Calculated properties

- amorphous SiO2 with 4.1 OH per nm², reaction (O)2SiHCl* + H2O → (O)2SiH(OH)* + HCl (co-reactant's ligand exchange; following O-H* + SiHCl3 → O-SiHCl2* + HCl and then O-H* + O-SiHCl2* → (O)2SiHCl* + HCl; the grafted Si is bonded to two O of the surface), 1.45 nm² cell: r2SCAN+rVV10 (remark: one patch of a glass that a learned potential made) top of the slab's occupied states referenced to vacuum before the step -8.54 eV, lowest unoccupied energy level of the starting slab with respect to vacuum -2.08 eV, E_HOMO − E_vac of the slab after the reaction step with any gaseous product removed -8.46 eV, vacuum-aligned lowest empty level of the slab after reaction and purge of any gaseous product -1.99 eV